Computed values

MGGAC run on monoclinic Cu2MnF6 [C2/m, #12] finished: net magnetic moment = 0.60 μB per atom
rSCAN run on trigonal RbFeGaF6 [P312, #149], applied [0001]–[1-100] shear of +2.4% finished: net magnetic moment = 0.44 μB per atom
revTPSS run on LaTiO3 [P3m1] finished: net magnetic moment = 0.20 μB per atom [observed: LaTiO3 (phase not stated): saturation moment per atom 0.0014 μB (4.2 K, weak ferromagnet)]
r2SCAN meta-GGA run on CdCr2TiO6 [R3] finished: net magnetic moment = 0.60 μB per atom
rev-vdW-DF2 run on eriochalcite (H4CuO2Cl2), at 7.5 GPa finished: net magnetic moment = 0.11 μB per atom
HSE06 hybrid DFT run on ZrCo2Ga [Fm-3m], on the lattice of ZrPd2Ga finished: net magnetic moment = 0.80 μB per atom
r2SCAN+SOC run on cubic MgTaCo2 [Fm-3m, #225] finished: net magnetic moment = 0.26 μB per atom
OFR2 run on infinite-layer LaNiO2, at 10 GPa finished: net magnetic moment = 0.17 μB per atom